According to transition-state theory on optB88-vdW//r²SCAN+rVV10, the reaction N-H* + CoCp2 → N-Co(C5H5)* + CpH (CoCp2 = bis(cyclopentadienyl)cobalt) on amorphous Si3N4 with 4.3 NH2 and 4.3 NH per 100 Å² of surface (A = 1.16 nm², P = 10 Pa) (remark: not checked against measurements; its edge-sharing tetrahedra may be unusually reactive; its electronic state is in doubt; one patch of a glass that a learned potential made; the slab has a lower form) has a Arrhenius activation energy of desorption of the gaseous product (250 °C) of 1.76 eV and a log10 of the rate constant of desorption of the gaseous product in s⁻¹ (250 °C) of 2.3.

At the transition-state theory on HSE06-D3(BJ)//r²SCAN+rVV10 level, the reaction O-H* + Zr(NMe2)4 → O-Zr(NMe2)3* + HNMe2 (Zr(NMe2)4 = tetrakis(dimethylamido)zirconium) at a full inhibitor layer of (dimethylamino)trimethylsilane (bound by SiMe3(NMe2) + H* → SiC3H9* + C2H7N; 2.8 per nm²), less one molecule per cell, on amorphous SiO2 with 4.1 OH per nm² (1.45 nm² cell, gas at 10 Pa) (remark: not checked against measurements; one patch of a glass that a learned potential made; the slab has a lower form; with estimated vibrations) shows a Arrhenius activation energy of desorption of the gaseous product (250 °C) of 0.64 eV and a log10 of the rate constant of desorption of the gaseous product in s⁻¹ (250 °C) of 11.2.

At the transition-state theory on ωB97M-V//r²SCAN+rVV10 level, the reaction Mo(MeCp)(CO)2(NO) → Mo(MeCp)(CO)(NO)* + CO (Mo(MeCp)(CO)2(NO) = dicarbonyl(methylcyclopentadienyl)(nitrosyl)molybdenum) on a-Al2O3 (7.2 OH/nm²) (A = 1.11 nm², P = 10 Pa) (remark: not checked against measurements; one patch of a glass that a learned potential made; the slab has a lower form) shows a Arrhenius activation energy of desorption of the gaseous product (250 °C) of 0.11 eV and a log10 of the rate constant of desorption of the gaseous product in s⁻¹ (250 °C) of 12.8.